- C4H12Cl2CoN20 [P4nc, no. 104], at p = 4 GPa: PBEsol electron band mass 1.13 mₑ
- Fr2Sb3 [Fmmm, no. 69]: PBEsol cell volume per atom 49 A^3/atom
- NaYCo4O8 [F-43m, no. 216], -3% biaxial strain parallel to (001), zero out-of-plane strain: PBEsol (remark: doubtful) directionally averaged hole effective mass (harmonic mean) 4.549 mₑ
- strontium aluminum niobate [Fm-3m, no. 225]: BEEF-vdW bulk elastic modulus 163 GPa